Calculated properties

Within transition-state theory on HSE06-D3(BJ)//r2SCAN+rVV10, MoCl5 adsorbed on a full inhibitor layer of tris(dimethylamino)(methyl)silane (bound by SiMe(NMe2)3 + H* → SiC5H15N2* + C2H7N; 1.4 per nm²), less one molecule per cell, on amorphous SiO2 with 4.1 OH per nm² (1.45 nm² cell, gas at 10 Pa) (remark: not checked against measurements; one patch of a glass that a learned potential made; the slab has a lower form; with estimated vibrations) is found to have a log10 of the equilibrium fractional coverage by the intact molecule, ignoring reactions (400 °C) of -4.7.

Interstitial P in wurtzite InN in P63mc was studied in HSE06 hybrid DFT (remark: the guest may have taken a host atom's site), where its distance from the P atom to its nearest neighbour, N (charge +5) equals 1.69 Å.

atomic H adsorbed on Ir(111) precovered with 5.8 O per nm² (1.03 nm² cell) was studied in rev-vdW-DF2, where its shortest bond from adsorbate H to surface Ir equals 1.60 Å.

Se at the O position in β-Ga2O3 in C2/m, No. 12 (threefold-coordinated O site with two octahedral Ga neighbors, neutral charge state, defect concentration 1×10²⁰ cm⁻³) was studied in PBEsol (partly with r2SCAN force constants) + T-matrix and Boltzmann transport (remark: the same calculation in r2SCAN missed its lab check), where its mean phonon-defect scattering rate (1.5 THz) equals 1.3 ns⁻¹, its mean phonon-defect scattering rate (2 THz) equals 6.3 ns⁻¹, its mean phonon-defect scattering rate (3 THz) equals 55 ns⁻¹, its mean phonon-defect scattering rate (4 THz) equals 90 ns⁻¹ and its mean phonon-defect scattering rate (6 THz) equals 75 ns⁻¹.

gaseous AsF2⁻ (singlet, anion of: arsenic difluoride) was studied in ωB97X-D3(BJ), where its harmonic wavenumber (mode 1 of 3 in ascending order) equals 233 cm-1, its harmonic wavenumber (mode 2 of 3 in ascending order) equals 542 cm-1 and its harmonic wavenumber (mode 3 of 3 in ascending order) equals 581 cm-1.

Within ωB97M-V without VV10//ωB97X-D3(BJ), gaseous InHI2 (name: hydridodiiodoindium) is found to have a dipole moment of 1.51 D.

Within r2SCAN+rVV10, wurtzite AlN with Y on 8.33% of the cation sites ((0001) film at -1% biaxial strain, one quasi-random Al44Y4N48 cell, single domain) is found to have a clamped-ion piezoelectric constant e33 of -0.52 C/m², an internal-strain part of the piezoelectric constant e33 of 2.03 C/m² and a clamped-ion elastic constant C33 of 454 GPa.

gaseous NiBr (name: nickel monobromide) was studied in ωB97M-V//ωB97X-D3(BJ) (remark: not checked against measurements; the double hybrid and the other functionals disagree), where its vertical electron affinity equals 1.28 eV.